Computed values

compound & symmetry & system & theory & remark & result \\
\hline
a single Ru adatom at an A step (with a square microfacet), with Ge in every third site of its edge, of Ru(0001) & - & - & transition-state theory on RPBE with PBEsol's prefactor & the same calculation in r2SCAN+rVV10 missed its lab check on barriers; functionals disagree on its spin; the added element's arrangement is assumed; the prefactor is assumed, and may be tenfold off & rate per path of descending the step by exchange (25 °C) 920000 s⁻¹; rate per path of descending the step by exchange (100 °C) 1.9e+07 s⁻¹; rate per path of descending the step by exchange (250 °C) 6e+08 s⁻¹; rate per path of descending the step by exchange (400 °C) 4.1e+09 s⁻¹ \\
zinc blende GaSb & F-43m, no. 216 & P_{Ga} & DD-RSH-CAM & an unsure finite-size correction; a charge may not be stable; spin-orbit coupling matters here, and is left out & transition level above valence band (+2/+1) 0.15 eV; transition level below conduction band (+2/+1) 0.86 eV \\